C12H12Na2O14Rb2 (space group P-1) / r2SCAN+rVV10 / K/μ: 1.76 / longitudinal wave velocity: 4.26 km s⁻¹ / transverse sound velocity: 2.42 km s⁻¹ / mean sound speed: 2.69 km s⁻¹ / Debye temperature: 364 K / minimum lattice thermal conductivity κ_min: 1.0 W/(m·K)
CrRuIr2 (space group Pmm2) / r²SCAN (remark: metallic, and in good metals electrons carry most of the heat) / K/μ: 1.56 / longitudinal wave velocity: 5.73 km s⁻¹ / transverse sound velocity: 3.37 km s⁻¹ / mean sound speed: 3.74 km s⁻¹ / Debye temperature: 466 K / minimum lattice thermal conductivity κ_min: 1.2 W/(m·K)
KCN4HO5 (space group Cc) / r²SCAN / K/μ: 2.12 / longitudinal wave velocity: 3.71 km s⁻¹ / transverse sound velocity: 2.00 km s⁻¹ / mean sound speed: 2.23 km s⁻¹ / Debye temperature: 289 K / minimum lattice thermal conductivity κ_min: 0.81 W/(m·K)
Ag2Sn3Te4 (space group C2/m) / r2SCAN+rVV10 / K/μ: 1.75 / longitudinal wave velocity: 3.08 km s⁻¹ / transverse sound velocity: 1.75 km s⁻¹ / mean sound speed: 1.95 km s⁻¹ / Debye temperature: 189 K / minimum lattice thermal conductivity κ_min: 0.39 W/(m·K)
Mg2TiGeN4 (space group Pmn21) / r²SCAN / K/μ: 2.13 / longitudinal wave velocity: 8.05 km s⁻¹ / transverse sound velocity: 4.32 km s⁻¹ / mean sound speed: 4.83 km s⁻¹ / Debye temperature: 627 K / minimum lattice thermal conductivity κ_min: 1.8 W/(m·K)
AgAsS (space group Pnma) / r²SCAN / K/μ: 4.06 / longitudinal wave velocity: 3.73 km s⁻¹ / transverse sound velocity: 1.61 km s⁻¹ / mean sound speed: 1.82 km s⁻¹ / Debye temperature: 189 K / minimum lattice thermal conductivity κ_min: 0.47 W/(m·K)
BaSr3Sb2O (space group I4mm) / r2SCAN+rVV10 / K/μ: 1.52 / longitudinal wave velocity: 3.99 km s⁻¹ / transverse sound velocity: 2.36 km s⁻¹ / mean sound speed: 2.62 km s⁻¹ / Debye temperature: 246 K / minimum lattice thermal conductivity κ_min: 0.49 W/(m·K)
Mg7Ag2 (space group P-3m1) / r²SCAN (remark: metallic, and in good metals electrons carry most of the heat) / K/μ: 2.30 / longitudinal wave velocity: 4.70 km s⁻¹ / transverse sound velocity: 2.46 km s⁻¹ / mean sound speed: 2.76 km s⁻¹ / Debye temperature: 301 K / minimum lattice thermal conductivity κ_min: 0.72 W/(m·K)
CdZnSe2 (space group R3m) / r2SCAN+rVV10 / K/μ: 2.95 / longitudinal wave velocity: 3.95 km s⁻¹ / transverse sound velocity: 1.91 km s⁻¹ / mean sound speed: 2.14 km s⁻¹ / Debye temperature: 217 K / minimum lattice thermal conductivity κ_min: 0.50 W/(m·K)
Ca2(O2)F2 (space group C2/m) / r²SCAN / K/μ: 2.04 / longitudinal wave velocity: 6.88 km s⁻¹ / transverse sound velocity: 3.75 km s⁻¹ / mean sound speed: 4.18 km s⁻¹ / Debye temperature: 531 K / minimum lattice thermal conductivity κ_min: 1.5 W/(m·K)
TiRhSi (space group P-62m) / r²SCAN (remark: metallic, and in good metals electrons carry most of the heat) / K/μ: 2.08 / longitudinal wave velocity: 6.98 km s⁻¹ / transverse sound velocity: 3.78 km s⁻¹ / mean sound speed: 4.22 km s⁻¹ / Debye temperature: 517 K / minimum lattice thermal conductivity κ_min: 1.4 W/(m·K)
Ba2IrPdGa6 (space group R-3m) / r²SCAN (remark: metallic, and in good metals electrons carry most of the heat) / K/μ: 2.07 / longitudinal wave velocity: 4.16 km s⁻¹ / transverse sound velocity: 2.25 km s⁻¹ / mean sound speed: 2.51 km s⁻¹ / Debye temperature: 266 K / minimum lattice thermal conductivity κ_min: 0.61 W/(m·K)
La2IrCu (space group P21/m) / r²SCAN (remark: metallic, and in good metals electrons carry most of the heat) / K/μ: 4.25 / longitudinal wave velocity: 3.17 km s⁻¹ / transverse sound velocity: 1.34 km s⁻¹ / mean sound speed: 1.52 km s⁻¹ / Debye temperature: 155 K / minimum lattice thermal conductivity κ_min: 0.39 W/(m·K)
Ti6C5O (space group C2/m) / r²SCAN (remark: metallic, and in good metals electrons carry most of the heat) / K/μ: 1.30 / longitudinal wave velocity: 10.2 km s⁻¹ / transverse sound velocity: 6.31 km s⁻¹ / mean sound speed: 6.96 km s⁻¹ / Debye temperature: 960 K / minimum lattice thermal conductivity κ_min: 2.7 W/(m·K)
monazite NdPO4 / r²SCAN / K/μ: 2.03 / longitudinal wave velocity: 6.23 km s⁻¹ / transverse sound velocity: 3.40 km s⁻¹ / mean sound speed: 3.79 km s⁻¹ / Debye temperature: 489 K / minimum lattice thermal conductivity κ_min: 1.4 W/(m·K)
MgAg3Zn3 (space group P63/m) / r²SCAN (remark: metallic, and in good metals electrons carry most of the heat) / K/μ: 3.62 / longitudinal wave velocity: 3.95 km s⁻¹ / transverse sound velocity: 1.78 km s⁻¹ / mean sound speed: 2.00 km s⁻¹ / Debye temperature: 237 K / minimum lattice thermal conductivity κ_min: 0.66 W/(m·K)